| crystal | case | method | remark | result |
|---|---|---|---|---|
| substitutional P at the Ge dangling-bond position (2 Ge + 1 O back bonds) near GeO2/Ge(001) | 0.8 Å into the Ge from interface 1 | HSE06 hybrid DFT | one site in one model; one charge is only metastable; this method missed its lab check | transition level above valence band of Ge (+1/0) -0.57 eV |
| H_i close to the Ge(001)–HfO2 boundary | 0.2 Å into the amorphous HfO2 from interface 1, the upper (001) face of Ge against HfO2, bonded to 1 O at charge +1, bonded to 1 O at charge -1 | HSE06 hybrid DFT | one site in one model; a metastable level; includes a wider rearrangement of the stack; the H stays a proton, with its electrons on the stack's own atoms; this method missed its lab check | transition level above valence band of Ge (0/-1) 0.41 eV; transition level below conduction band of Ge (0/-1) 0.26 eV; transition level above valence band of amorphous HfO2 (0/-1) 2.30 eV; transition level below conduction band of amorphous HfO2 (0/-1) 3.26 eV |
| a Ge vacancy near the interface of Al2O3 on Ge(001) | 3.3 Å into the Ge from interface 1, the upper (001) face of Ge against Al2O3, at a site bonded to 4 Ge | TASK | one site in one model; one charge is only metastable; includes a wider rearrangement of the stack; its rebonding leaves an atom further out short of a bond; not converged with the cell's size; the same calculation in HSE06 missed its lab check | transition level above valence band of Ge (+1/0) -0.44 eV |